DFT results

Task: estimate the LAK with a full core hole on r2SCAN geometries result for an O atom (of a hydroxyl; neighbours Zn at 1.99 Å (which has 4 O), Zn at 2.07 Å (4 O), In at 2.17 Å (5 O); H at 1.022 Å; 1.02 Å from the defect) at interstitial H (charge +1; as a hydroxyl; nearest metals Zn at 2.4 Å, Zn at 2.5 Å, Zn at 2.5 Å, Zn at 2.6 Å and In at 2.7 Å) in amorphous In-Zn mixed oxide with a molar In-to-Zn ratio of 1:5 (remark: such values missed their lab check; a learned potential made the glass).
Answer: shift of the onset of the O K-edge absorption (relative to the same atom without the defect) 1.61 eV and shift of the centroid of the O K-edge absorption (relative to the same atom without the defect) 1.29 eV